DFT results

| Crystal | Symmetry | Case | Functional | Remark | Surface energy [J/m²] | lab value |
|---|---|---|---|---|---|---|
| orthorhombic MnCoSi | - | (0 1 0)-oriented surface, film thickness 5.4 Å | PBEsol | - | 2.73 | - |
| ordered Hf0.5Zr0.5O2 | P2_1/m | (0 0 1)-oriented surface, film thickness 21.4 Å | SevenNet-l3i5 (machine-learned potential) | doubtful: the cells may differ in a second way, such as a distortion that only some of them made, so their differences needn't come from the stated change | 0.91 | - |
| Ni3Sn3Bi | Cm | (0 1 0)-oriented surface, film thickness 4.1 Å | r2SCAN+rVV10 | doubtful: it includes the strain energy of another functional's geometry | 1.11 | - |
| CaCdS2O8 | Amm2 | (010) surface, 3.5 Å film | SevenNet-l3i5 (machine-learned potential) | - | 0.31 | - |
| nickel trialuminide | R-3m | (11-20)-oriented surface, film thickness 5.7 Å | MACE-MPA-0 (machine-learned potential) | - | 1.18 | - |
| La2NiSi3 | P-6m2 | (11-20)-oriented surface, film thickness 4.0 Å | SevenNet-l3i5 (machine-learned potential) | - | 1.03 | - |
| wurtzite zinc(II) selenide | P6_3mc | (10-10)-oriented surface, film thickness 14.0 Å | PBE | - | 0.28 | ZnSe (F-43m): surface energy 0.6 J/m² ((110) face, fracture energy, fracture experiments) |
| CuAl | P4/mmm | (1 1 0)-oriented surface, film thickness 4.1 Å | revPBE | doubtful: it includes the strain energy of another functional's geometry | 1.04 | - |
| AgPd2AuSn2 | P-3m1 | (10-10) surface, 16.1 Å film | PBEsol | doubtful: the cells may differ in a second way, such as a distortion that only some of them made, so their differences needn't come from the stated change | 0.86 | - |
| beta-NaFeO2-type magnesium silicon nitride | - | (0 1 0)-oriented surface, film thickness 16.2 Å | PBE | - | 1.91 | - |
| Pb3Sn2S5 | C2/m | (0 1 0)-oriented surface, film thickness 6.3 Å | PET-OMat-S (machine-learned potential) | - | 0.46 | - |
| Na2Au | I4/mcm | (1 0 1)-oriented surface, film thickness 4.4 Å | PBE+D4 | doubtful: it includes the strain energy of another functional's geometry | 0.42 | - |
| Sn3SeTe2 | P-3m1 | (11-20) surface, 4.4 Å film | PBEsol | - | 0.26 | - |
| alpha-aluminum | - | (1 1 0)-oriented surface, film thickness 11.4 Å | EAM (force field) | - | 1.04 | Al (Fm-3m): mean surface energy 1.08 J/m² (solid at melting point) |
| CSi3 | P3m1 | (11-20)-oriented surface, film thickness 11.8 Å | LDA | doubtful: it includes the strain energy of another functional's geometry | 0.70 | - |
| NaBH4 | P42/nmc | (001) surface, 8.7 Å film | PBEsol | - | 0.16 | - |
| In2Bi | P-6m2 | (11-20)-oriented surface, film thickness 13.6 Å | PET-MAD-S 1.6 (machine-learned potential) | - | 0.23 | - |
| LaScAl2O6 | Imm2 | (1 0 0)-oriented surface, film thickness 8.0 Å | PBE | - | 1.45 | - |
| NbVO5 | Cm | (0 1 0)-oriented surface, film thickness 3.7 Å | LDA | doubtful: it includes the strain energy of another functional's geometry | 0.72 | - |
| rutile TiO2 | P42/mnm | (110) surface, 13.1 Å film | PBEsol | doubtful: it includes the strain energy of another functional's geometry | 0.58 | TiO2 (rutile, P42/mnm): mean surface energy 2.2 J/m² (calorimetry) |
| In3NPAs | P3m1 | (11-20)-oriented surface, film thickness 6.0 Å | PBE | doubtful: it includes the strain energy of another functional's geometry | 0.44 | - |
| MnFe | P4/mmm | (110) surface, 3.4 Å film | MEAM (force field) | - | 1.84 | - |
| Al3As2Sb | P3m1 | (11-20)-oriented surface, film thickness 6.3 Å | PBE | - | 0.63 | - |
| scheelite-type lutetium orthovanadate | I4_1/a | (0 0 1)-oriented surface, film thickness 11.0 Å | PBE | doubtful: it includes the strain energy of another functional's geometry | 0.58 | - |